Simulation summary

r2SCAN predicts that an In atom (bonded to 5 O and 1 H; to 6 O without the defect; 2.02 Å from the defect) at an O vacancy holding one H (charge -1; as H on metal; the missing O was bonded to 2 In and 1 Ga; nearest metals Zn at 1.5 Å, In at 1.9 Å, Zn at 2.1 Å, Zn at 2.6 Å and Ga at 3.0 Å) in amorphous InGaZnO4 (cooled at 270 K/ps) (remark: not checked against measurements; a learned potential made the glass; metals trap two of the electrons, and in HSE06 such forms are almost never as stable as charge +1; includes a lasting rearrangement of the glass; without the cell's charged background, about 0.2 eV higher per unit of positive charge; with the core hole its sign may differ) has an initial-state In 1s core-level binding energy shift relative to the In average in the defect-free film of 0.30 eV and an initial-state contribution to the In 1s binding energy shift, referenced to the same atom with no defect present of 0.13 eV.